Simulation summary

Formula, Symmetry, Method, F_vib(50 K) [meV/atom], F_vib(100 K) [meV/atom], F_vib(200 K) [meV/atom], F_vib(298 K) [meV/atom], F_vib(600 K) [meV/atom], F_vib(1000 K) [meV/atom]
orthorhombic NaYGeO4, Pnma, r²SCAN, 65, 63, 54, 37, -52, -226
rhombohedral CoTiO3, R-3, r²SCAN+U, 68, 68, 60, 46, -33, -194
triclinic ZnInAlTeSe3, P1, r²SCAN+rVV10, 29, 23, 1, -32, -177, -429
cubic Si3As4, P-43m, r²SCAN, 43, 40, 25, 1, -114, -324
ZnSiO3, Pbca, r²SCAN, 85, 84, 76, 62, -15, -168
orthorhombic DySI, Pmmn, r²SCAN+rVV10, 25, 18, -9, -46, -204, -474
CaAl2Si2-type BaMg2As2, P-3m1, r²SCAN+rVV10, 31, 27, 8, -22, -157, -396
monoclinic SrP3, C2/m, r²SCAN, 43, 40, 25, 1, -115, -327
hexagonal V3GaC2, P63/mmc, r²SCAN, 71, 70, 63, 48, -31, -192
NiTe6O13, R-3, r²SCAN+U, 60, 58, 46, 27, -71, -256
Cu3Si, Pmmn, r²SCAN, 34, 31, 15, -12, -137, -362
Li2O2, C2/m, r²SCAN, 77, 76, 71, 59, -11, -159